GeMoO4 in P2/c
functional: r2SCAN
shear modulus: 140 GPa
Young's modulus: 353 GPa

ScPd2Al4 in R-3m
functional: PBEsol
shear modulus: 59 GPa
Young's modulus: 152 GPa

BaSeS2 in P-421m
functional: r2SCAN+rVV10
shear modulus: 28 GPa
Young's modulus: 68 GPa

Ti2V9O12 in C2
functional: r2SCAN+U
shear modulus: 85 GPa
Young's modulus: 217 GPa

ScCrCAs in P63mc
functional: r2SCAN
shear modulus: 76.5 GPa
Young's modulus: 192 GPa

Na2NiSc2O5 in R3m
functional: r2SCAN
shear modulus: 71 GPa
Young's modulus: 179 GPa

Fe3Al5 in P4/mmm
functional: r2SCAN
shear modulus: 106 GPa
Young's modulus: 248 GPa

BaFeRuGe2 in I-4m2
functional: r2SCAN
shear modulus: 32 GPa
Young's modulus: 83 GPa

cubic perovskite rubidium lead trichloride in Pm-3m
functional: r2SCAN+rVV10
shear modulus: 10 GPa
Young's modulus: 26 GPa

Y2PtZrO6 in Cm
functional: r2SCAN
shear modulus: 64 GPa
Young's modulus: 171 GPa

Ba4SnC3 in C2/m
functional: r2SCAN
shear modulus: 12 GPa
Young's modulus: 33 GPa

Li10Fe6V(PO4)8 in P1
functional: r2SCAN+U
shear modulus: 45 GPa
Young's modulus: 117 GPa